Simulation summary

At the PBEsol ΔSCF on r2SCAN+rVV10 geometries level, an F atom (bonded to Mo; F-Mo 1.81 Å) of intact adsorbed MoF6 on fluorinated m-HfO2(-111) at a coverage of 18.3 F atoms nm⁻² (surface coverage 0.76 nm⁻²) (remark: not checked against measurements; the surface is metastable, as it has a lower form; a bond of the surface opens; less sure, as electrons probably drifted into a level that the hole pulls down) shows an E_B(F 1s) − E_B(F 1s, F bonded to Mo in MoF6 gas) of 0.32 eV.

At the rev-vdW-DF2 level, the band of the Hf-H stretch of HfH bonded to two Cl and two O (one mode per cell) at the reacting site after the step O-HfCl3* + H2 → O-HfHCl2* + HCl (earlier: HfCl4 binds at O-H and loses Cl as HCl) on α-cristobalite SiO2(101) with 4.9 single silanols per nm² (1.6 nm² cell) (remark: such values missed their lab check in r2SCAN+rVV10; the product may have lower forms) shows a harmonic normal-mode frequency of 1634 cm⁻¹.

According to r2SCAN on HSE06 geometries, magnesium substituting for aluminum in theta-Al2O3 (charge 0, spin 1/2, on the Al site with 6 O at a mean 1.93 Å, about C1 symmetry, nucleus: Al with 4 O at 1.73 to 1.83 Å, 1.83 Å from the atom with the most spin) (remark: HSE06, which gave the structure, may spread the hole too far; the isotropic part lacks core polarization) has an isotropic component of the aluminum-27 hyperfine interaction of -18.8 MHz and a ²⁷Al anisotropic hyperfine constant b (A∥ = a + 2b) of 0.73 MHz.

According to r²SCAN, an O atom (bonded to 2 Ga and 2 Zn; to 1 Ga and 2 Zn without the defect; 2.81 Å from the defect) at an O vacancy holding two H (charge +2; as one H on metal and a hydroxyl; the missing O was bonded to 2 In and 2 Zn; nearest metals In at 2.1 Å, In at 2.1 Å, Zn at 2.2 Å, Zn at 2.5 Å and Ga at 3.4 Å) in melt-quenched amorphous InGaZnO4 (quench rate 3 K/ps) (remark: such values missed their lab check; a learned potential made the glass) has an electric quadrupole coupling constant C_Q of the O-17 nucleus of 1.75 MHz and an asymmetry parameter of the nuclear quadrupole interaction of 0.23.

According to r2SCAN ΔSCF on r2SCAN+rVV10 geometries, an Al atom (bonded to 3 C, and to N of the surface) of intact adsorbed AlMe3 on (10-10) face of beta-Si3N4 bearing 4.5 NH2 and 4.5 NH species per square nanometre (surface coverage 0.76 nm⁻²) (remark: its lab check passed, but had no case like this; its calibration, in a metal, may not carry over) has an Al 2p3/2 binding energy (referenced to the vacuum level of the adsorbate-free surface, calibrated to one measured line) of 76.53 eV.